DFT-r2SCAN predicts that the (1 0 3) facet of calcium palladium phosphide (CaPd<sub>5</sub>P<sub>2</sub>) (Immm, no. 71) (top layer P, then 2 Pd) has a work function φ of 4.5 eV.